Computed values

Q: What does r2SCAN give for an O atom (bonded to 1 In and 2 Ga at 1.86 to 2.23 Å) in low-density amorphous structure of InGaZnO4 at 5.24 grams per cubic centimetre (pristine, quenched model 3) (remark: such values missed their lab check; a learned potential made the glass)?
A: The ¹⁷O C_Q is 5.75 MHz and the EFG asymmetry parameter η is 0.14.